DFT results

a substrate-free Hf0.5Zr0.5O2 film 8 cation layers thick, cut parallel to the (112) plane of the tetragonal P42/nmc crystal (indices based on a 3.6 × 3.6 × 5.2 Å unit cell, layered Hf/Zr ordering, 3 adsorbed HF per face, 37 Å² surface cell) was studied in one-shot HSE06 on r²SCAN+rVV10 orbitals and geometries (remark: not checked against measurements; it may have no barrier to the lower form; sensitive to the arrangement of H; only metastable; the k-mesh can miss a band edge), where its IP (average of both sides) equals 8.52 eV, its χ (mean of both faces) equals 2.39 eV and its calculated VBM–CBM gap (counting any surface states) equals 6.12 eV. AlHMe2 adsorbed on bare Si(100), with buckled dimers (p(2×2)) (coverage 0.85 per nm², intact) was studied in HSE06-D3//r²SCAN+rVV10 (remark: the same calculation in r2SCAN+rVV10 missed its lab check; counts from the monomer, though the vapour can be largely dimers; at best metastable, as a reacted form is lower in r2SCAN+rVV10), where its E_ads (negative for stable adsorption) equals -1.62 eV. Within rev-vdW-DF2, B2 adsorbed on the Al/Sc termination of Al3Sc(111) (remark: this method missed its lab check; the surface itself rearranges; an adsorbed atom has sunk below the surface) is found to have a formation energy relative to BH3(g) and H2(g) of -1.59 eV. single Zn atom on suspended graphene with a hexavacancy (one C6 ring missing) whose 6 rim atoms are each saturated with one F was studied in r²SCAN+rVV10 (remark: this method missed its lab check; a lower state that displaces an atom of the sheet isn't counted; a site away from the opening is lower), where its −ΔE_ads at the most stable site, relative to the free atom equals 0.08 eV, its energy relative to bulk Zn at its deepest site equals 1.60 eV and its ΔE_min (ref. adatom on pristine sheet) equals 0.06 eV. Within RPBE ΔSCF on r²SCAN+rVV10 geometries, a Si atom (bonded to 2 H and N, and to 2 W of the surface; one of 2 alike) of intact adsorbed trisilylamine on bare (110)-oriented tungsten surface (0.88 nm⁻² coverage) (remark: not checked against measurements; partly dissociated, with a bond stretched by over 18%; at best metastable, as a reacted form is lower) is found to have a ΔBE(Si 2p3/2) vs. Si bonded to 3 H and N in SiH3(NSi2H6)(g) (adsorbate-free surface work function added) of -1.81 eV. COH* → OH* + C* on O-precovered Rh(111) (6.0 O/nm²) (slab area 1.01 × 10⁻¹⁴ cm² per cell) was studied in r²SCAN+rVV10//rev-vdW-DF2 (remark: not checked against measurements; the slab's lower magnetic state isn't used), where its ΔE of reaction with adsorbates at infinite separation equals 1.00 eV. gaseous In(MeCp)Me2⁻ (doublet, rearranged, anion of: dimethyl(methylcyclopentadienyl)indium) was studied in ωB97X-D3(BJ), where its q_Hirshfeld(In) equals 0.22 e and its Hirshfeld spin population on the In atom equals 0.69. Within r²SCAN+rVV10, the etch step *Zn + *OH + HBr(g) → *Zn-Br + H2O(g) (HBr turning OH into H2O, with its Br going to Zn; once the site has reacted with 1 HBr) on amorphous InGaZnO4 at zero adsorbate coverage (periodic surface cell, 1.16 nm² in area) (remark: one patch of a glass that a learned potential made) is found to have a new zinc–bromine bond length in the product of 2.47 Å.